{"compound": "amorphous InGaZnO₄", "system": "Zn atom (bonded to 4 O; 3.61 Å from the defect) at an O vacancy holding two H (charge 0; as two H on metals; the missing O was bonded to 2 Ga and 1 Zn; nearest metals Ga at 1.9 Å, Zn at 2.1 Å, Ga at 2.5 Å, Ga at 3.1 Å and Zn at 3.4 Å)", "method": "DFT (r2SCAN)", "remark": "such values missed their lab check; a learned potential made the glass", "zinc-67 quadrupolar coupling C_Q [MHz]": 31.5, "EFG tensor asymmetry": 0.67}